formula; space group; system; functional; remark; formation energy with Fermi level in mid gap [eV]; most stable charge with Fermi level in mid gap [e]
Mg3CdTe4; P-43m; As on Mg's site, an ordered alloy, with the pure elements as reservoirs; rev-vdW-DF2 with HSE06 band edges; not checked against measurements; 2.96; 1
HfZrO4; #2; point defect Zn_Hf, ordered compound, μi set to the pure elements; rev-vdW-DF2 with HSE06 band edges; not checked against measurements; 7.37; -2
MgZnSe2; P-4m2; Rh on Zn's site, an ordered alloy, with the pure elements as reservoirs; rev-vdW-DF2 with HSE06 band edges; not checked against measurements; 2.89; 0.00
clausthalite (PbSe); -; point defect Cu_i, atoms exchanged with reservoirs of the pure elements; rev-vdW-DF2 with HSE06 band edges; "a lower state may be missing; not checked against measurements"; 0.86; 1